## NbW2S6 (Cm)
r2SCAN+rVV10 results
average distance from the S site to its 3 nearest neighbors: 2.426 angstrom

## Al4GaPAs4 (R3m, #160), applied [1-100]–[11-20] shear of +3.38%
SCAN+rVV10 results
calculated VBM–CBM gap: 1.3 eV

## LaPd2GeSb (P4/nmm)
MACE-MPA-0 (machine-learned potential) results
second-order elastic constant C44: 34.14 GPa
Hill-averaged Poisson ratio: 0.353
polycrystalline longitudinal sound velocity: 3.962 km s⁻¹
transverse sound velocity v_t of the polycrystalline aggregate: 1.889 km s⁻¹
Θ_D (elastic): 227.7 K

## Al4CdSbAs3Se (Pm, #6), +2.25% equibiaxial strain in (100), other strain components zero
r2SCAN results
m_e*: 0.11 m_0

## Ba2In2O5 (Ima2), +1% biaxial strain in the (001) plane, other dimensions held
r2SCAN results
remark: doubtful
direction-averaged hole mass m_h (harmonic mean): 0.739 m_0

## CsErSe2 (R-3m)
PBEsol results
mass per unit volume: 6.074 g/cm3
mean nearest-neighbour (NN) spacing: 3.028 angstrom
cell parameter a: 4.211 angstrom
unit cell dimension c: 24.46 angstrom
average distance from the Se site to its 3 nearest neighbors: 2.856 angstrom

## CdCuLaAs2 (P3m1, #156)
PET-OMAD-S (machine-learned potential) results
B_0: 55 GPa

## GaTiH6 (R-3m, #166)
PBEsol results
remark: doubtful
mass per unit volume: 4.059 g/cm3
unit cell dimension c: 12.94 angstrom